Calculated properties

With HSE06, we obtain for an Ir-for-Al substitution in corundum (aluminum(III) oxide) (charge -1, spin 1/2, about C1 symmetry, nucleus: O with 3 Al at 1.82 to 2.01 Å and 1 Ir at 2.08 Å, 2.08 Å from the atom with the most spin) a N_p↑ − N_p↓ in the atom's PAW sphere of 0.004 electrons.